We ran PBEsol on MnFePd2Ni4 [P4/mmm] (under +0.5% of biaxial strain in the (001) plane) and found that its lattice parameter along the a axis is 3.660 Å and its c is 7.159 Å.
When a neutral lanthanum vacancy (16-fold site) in La4SbN2 [P21/m] (28 atoms/cell) is calculated with HISS, the electronic DOS in a window of about ±0.4 eV centered on the Fermi energy is 0.439 states/eV per atom.
When Ta4PdIr11 [P4/mmm] (middle pair) is calculated with r2SCAN, the lattice parameter along the a axis is 7.824 Å, the c is 7.756 Å and the minimum Pd–Pd separation is 3.878 Å.
We ran r²SCAN+rVV10 on neutral antisite manganese on the copper sublattice in Al4CuMn3 [P4/mmm] (32 atoms/cell) and found that its electronic DOS in a window of about ±0.4 eV centered on the Fermi energy is 0.502 states/eV per atom, its spin polarization P close to the Fermi level is -29.98 %, its net spin magnetisation per cell is 35.54 μB and its maximum local spin moment is 2.991 μB.